First-principles data

We ran r2SCAN+rVV10 on the 180° domain wall on (110) in tetragonal PbTiO3 (at -1% biaxial strain across the polar axis) (remark: not checked against measurements) and found that its computed bandgap (of a single domain, on the supercell's k-mesh) is 2.06 eV, its computed bandgap (with the walls, on the supercell's k-mesh) is 2.08 eV, its valence band maximum relative to that of a single domain is -0.04 eV and its Ec − Ec(single domain) is -0.02 eV. When the gas-phase dissociative electron attachment e⁻ + LaCl2(OMe) → LaCl(OMe)⁻ + Cl is calculated with B2GP-PLYP-D3(BJ)//ωB97X-D3(BJ) (remark: not checked against measurements), the 0 K thermochemical threshold energy is 4.34 eV. When the gas-phase dissociation Ru(C2Me2)(CO)3 → Ru(CO)3 + MeC≡CMe (C2Me2: 2-butyne) is calculated with B2GP-PLYP-D3(BJ)//ωB97X-D3(BJ) (remark: not checked against measurements), the BDE at 0 K is 2.02 eV. We ran HSE on a native N interstitial next to B replacing Ga in gallium nitride (charge +1, spin 1, about Cs symmetry, nucleus: B with 4 N at 1.60 to 1.65 Å, part of the defect, 1.61 Å from the atom with the most spin) and found that its e²qQ/h for ¹¹B is 1.04 MHz, its η is 0.52, its N↑ − N↓ in the atom's Voronoi cell is 0.055 electrons, its local s-channel spin population (PAW-sphere projection) is 0.008 electrons and its Np↑ − Np↓ in the atom's PAW sphere is 0.035 electrons. When Si-adsorbed NiAl(110) surface in the CsCl structure, 1 Si atom per cell (lateral cell area of 93 Å²) is calculated with r2SCAN + Boltzmann transport (remark: this method missed its lab check on pure metals), the 1 − p, with p the Fuchs specularity parameter (0 for specular reflection) is 0.554, the Δρ·d per surface, thick-film limit, averaged over current directions is 7.67 μΩ cm nm, the excess resistivity × film thickness per surface, thick-film limit, for current flow along [001] is 5.45 μΩ cm nm, the excess resistivity × film thickness per surface, thick-film limit, for current flow along [1-10] is 9.90 μΩ cm nm, the per-defect diffuse scattering cross section is 32.4 Å² and the resistivity-thickness product increment from surface defects, per unit areal density (1 nm⁻²), referenced to the clean surface is 4.49 μΩ cm nm. We ran r2SCAN+rVV10 on a shorted SrIrO3(001)/PbTiO3(001)/SrIrO3(001) MFM stack (tetragonal P4mm ferroelectric, IrO2 electrode termination) (17 cation planes thick, ending in PbO, cubic perovskite SrIrO3 strained to fit the film, abrupt single-domain model, at the interface that the polarization points away from) (remark: not checked against measurements) and found that its interfacial separation (outermost film cations to first electrode plane) is 2.44 Å, its rumpling of the electrode's first atomic plane is 0.23 Å, its σ_Bader (electrode half next to the interface) is -0.11 e/nm², its mean Bader charge q_Bader of the film's outermost O is -1.08 e and its maximum height of the film's O atoms above its outermost cation plane is 0.34 Å. When gaseous SeMePh is calculated with PBE0-D3(BJ), the dipole moment is 1.19 D, the E_HOMO is -5.90 eV, the computed HOMO–LUMO gap is 5.54 eV, the zero-point vibrational energy is 337.3 kJ/mol, the standard molar entropy at 298 K is 372 J/(mol K) and the wavenumber of the strongest IR-active mode in the harmonic approximation is 753 cm-1. We ran r2SCAN with a full core hole on an O atom (neighbours In at 1.99 Å (which has 5 O), In at 2.06 Å (5 O), In at 2.17 Å (6 O)) in amorphous In-Ga-O with In:Ga = 3:1 (quenched structure 4, no defects, broadening of 1 eV, energy axis shifted so the ZnO peak matches experiment) (remark: not checked against measurements; a learned potential made the glass) and found that its absolute height of the 1st of 2 peaks in the oxygen K-edge absorption spectrum is 0.90 Mb and its O K-edge XAS peak cross-section (peak 2 of 2) is 0.87 Mb. We ran r2SCAN+rVV10 on H2S adsorbed on Si(100)-(2×1), with one Cl on each dimer atom (coverage 0.85 per nm², intact) and found that its closest nonbonded contact between adsorbate H and surface Cl is 3.03 Å and its largest change in S–H bond distance upon adsorption is 0.001 Å. We ran r2SCAN+rVV10 on SiH(NMe2)3 adsorbed on bare Ge(100), with buckled dimers (p(2×2)) (coverage 0.78 per nm², intact) (remark: this method missed its lab check) and found that its adsorption energy, defined as E(adsorbate/surface) − E(surface) − E(free adsorbate) is -1.58 eV. When dicobalt hexacarbonyl tert-butylacetylene adsorbed on bare C54-TiSi2(001) (coverage 0.64 per nm², intact) is calculated with r2SCAN+rVV10 (remark: partly dissociated, with a bond stretched by over 18%; the thin slab distorts; the surface is metastable, as it has a lower form), the surface deformation energy is 0.87 eV, the adsorbate deformation energy is 9.64 eV, the interaction energy between the deformed adsorbate and the deformed surface is -15.41 eV and the nonlocal correlation contribution to the adsorption energy (dispersion) is -1.17 eV. We ran PBE0-D3(BJ) on the gas-phase reaction P(iBu)3 → PH(iBu)2 + Me2C=CH2 (remark: not checked against measurements) and found that its reaction enthalpy change, ΔH_rxn (298 K) is 105.0 kJ/mol and its reaction entropy change at 298 K, 1 bar is 189 J/(mol K).